ordered ZnSe0.75S0.25 (#215)
functional: DFT-PBEsol
ρ: 5.095 g/cm^3
average nearest-neighbor distance: 2.380 Å
unit cell dimension a: 5.571 Å
avg. NN distance at the Zn site (4 neighbors): 2.413 Å

ordered Hf3Al0.5Ga0.5 (#187)
functional: DFT-r2SCAN
ρ: 12.11 g/cm^3
average nearest-neighbor distance: 2.995 Å
unit cell dimension a: 6.105 Å
unit-cell edge length c: 4.962 Å
avg. NN distance at the Hf site (14 neighbors): 3.227 Å